First-principles data

With HISS, we obtain for Ga_Si near the Si3N4/GaN polar-face interfaces (2.8 Å into the amorphous Si3N4 from interface 2, the N face, (000-1), of GaN against Si3N4, at a site bonded to 4 N) (remark: one site in one model; the same calculation in HSE06 missed its lab check) a transition level above valence band of GaN (0/-1) of 1.14 eV.
With HSE06 hybrid DFT, we obtain for an N vacancy with added Cl near the interface of SiO2 on GaN(1-100) (0.5 Å into the GaN from interface 1) (remark: one site in one model; one charge is only metastable; includes a wider rearrangement of the stack; its depth differs with its charge; this method missed its lab check) a transition level above valence band of GaN (+2/+1) of 3.28 eV.